Simulation summary

Ba3SrCa4Sn4 (Pm, no. 6)
functional: GGA-PBEsol
formation energy from the elements: -0.71 eV/atom

rutile niobium dioxide
functional: SCAN+rVV10
remark: doubtful: it includes the strain energy of another functional's geometry
formation energy from the elements: -2.85 eV/atom
experiment: formation enthalpy -797 kJ/mol (rutile type)

ScSbIn2O6 (R3, no. 146), 1:1 superlattice
functional: DFT-LDA
remark: doubtful: it includes the strain energy of another functional's geometry
formation energy from the elements: -2.19 eV/atom

Pd2AlGa (P4/mmm), 3 + 3 superlattice
functional: PET-OMat-S (machine-learned potential)
formation energy from the elements: -0.71 eV/atom

Ti2TaMoGeSi (P4mm, no. 99), 1:1 superlattice
functional: GGA-PBEsol
formation energy from the elements: -0.44 eV/atom

Sn2MoWO8 (Imm2, no. 44), 1:1 superlattice
functional: GGA-PBEsol
remark: doubtful
formation energy from the elements: -1.78 eV/atom

HfCr2 (Fd-3m, no. 227)
functional: PET-OMat-S (machine-learned potential)
formation energy from the elements: -0.11 eV/atom

ZrSnS4 (C2/m, no. 12)
functional: DFT-LDA
formation energy from the elements: -1.04 eV/atom

MnAl2Ga (P63/mmc)
functional: PET-OMat-S (machine-learned potential)
formation energy from the elements: -0.14 eV/atom

NbMoB4 (P6/mmm, no. 191), 1:1 superlattice
functional: r²SCAN
formation energy from the elements: -0.51 eV/atom

Lu2SbBi (R-3m, no. 166)
functional: GGA-PBEsol
formation energy from the elements: -0.89 eV/atom

CrMnAs2 (Pmn2_1, no. 31)
functional: GGA-PBEsol
formation energy from the elements: -0.27 eV/atom

Ti2Co4IrPt (P4/mmm, no. 123), 1:1 superlattice
functional: r²SCAN
formation energy from the elements: -0.39 eV/atom

YSn (Cmcm, no. 63)
functional: HSE
formation energy from the elements: -0.88 eV/atom

Mo2AsP (Pmm2, no. 25), 4:4 superlattice
functional: GGA-PBEsol
formation energy from the elements: -0.51 eV/atom

YGaGe2 (P4/mmm, no. 123)
functional: RPA@r2SCAN
formation energy from the elements: -0.43 eV/atom